Calculated properties

near-interface N vacancy in Si3N4/Si(111), layer: amorphous Si3N4, distance from interface 1: 1.2 Å, bonded atoms: 3 Si
functional: HSE
remark: one site in one model; the defect moves or rebonds away from this site; this method missed its lab check
U_eff (q = 0): -1.68 eV

In on Si's site near the interface of amorphous SiO2 on amorphous InGaZnO4, 5.5 Å into the amorphous SiO2 from interface 1, at a site bonded to 4 O
functional: TASK
remark: one site in one model; involves a charge at which the stack's own anions bond to each other; the same calculation in HSE06 missed its lab check
U_eff (q = 0): 0.51 eV

a C vacancy near the interface of SiO2 on 4H-SiC(1-100), 0.2 Å into the 4H-SiC from interface 2, at a site bonded to 1 O + 3 Si
functional: r²SCAN
remark: one site in one model; the defect moves or rebonds away from this site; includes a wider rearrangement of the stack; the same calculation in HSE06 missed its lab check
U_eff (q = +1): -0.01 eV
U_eff (q = 0): 3.70 eV
U_eff (q = -1): -0.34 eV

near-interfacial germanium vacancy in a SiO2/Si0.5Ge0.5 heterostructure ((001) orientation, Si0.5Ge0.5 strained to match Si), depth in Si0.5Ge0.5 = 9.0 Å relative to interface 2, first-shell neighbours 2×Ge, 2×Si
functional: HISS
remark: one site in one model; a nearby site is lower; a lower state of another sort isn't counted; not converged with the cell's size; the same calculation in HSE06 missed its lab check
U_eff (q = 0): 0.43 eV
U_eff (q = -1): 0.30 eV

interstitial H in the HfO2/Si(001) interface region, 0.1 Å into the amorphous HfO2 from interface 2, the lower (001) face of Si against HfO2, bonded to 1 O at charge +1, bonded to 1 H at charge -1
functional: r²SCAN
remark: one site in one model; its rebonding leaves an atom further out short of a bond; the defect moves or rebonds away from this site; its depth differs with its charge; the same calculation in HSE06 missed its lab check
U_eff (q = 0): -0.75 eV

vacant O site near the boundary between non-crystalline La2O3 and non-crystalline SiO2, layer: amorphous SiO2, distance from interface 2: 5.8 Å, bonded atoms: 2 Si
functional: TASK
remark: one site in one model; includes a wider rearrangement of the stack; not converged with the cell's size; an unsure charge correction; the same calculation in HSE06 missed its lab check
U_eff (q = +1): -3.61 eV

single Si vacancy in the near-interface region of HfSiO4 on (001)-oriented Si, 8.6 Å inside the Si from Si/HfSiO4 interface 1 (top (001) face of Si), site with 4 bonds to Si
functional: TASK
remark: one site in one model; a nearby site is lower; a lower state of another sort isn't counted; the same calculation in HSE06 missed its lab check
U_eff (q = +1): 0.32 eV

O interstitial near the amorphous Al2O3/amorphous SiO2 interface, depth 3.4 Å in amorphous Al2O3 measured from interface 1, bonds to 1 O and 1 Si in the +1 charge state and to 2 Si in the -2 state
functional: r²SCAN
remark: one site in one model; the defect moves or rebonds away from this site; its depth differs with its charge; the same calculation in HSE06 missed its lab check
U_eff (q = 0): 1.81 eV